clean Si(001)-2x1, reaction BH3(g) → BH2* + H* (dissociative adsorption; BH2 goes to the Ge atom and H to the Si atom) at neighbouring atoms of two dimers in one row (bare Si and bare Ge), 2.36 nm² surface cell | HSE06-D3(BJ)//r2SCAN+rVV10 (remark: not checked against measurements) | pre-reaction adsorption energy, negative when bound -2.13 eV | product energy referenced to the separated reactants -1.33 eV
clean GaN(10-10), reaction GaCl3(g) → GaCl2* + Cl* (dissociative adsorption; GaCl2 goes to the N atom and Cl to the Ga atom) at two bonded surface atoms (bare Ga and bare N), 1.32 nm² cell | ωB97M-V//r2SCAN+rVV10 (remark: not checked against measurements) | pre-reaction adsorption energy, negative when bound -3.32 eV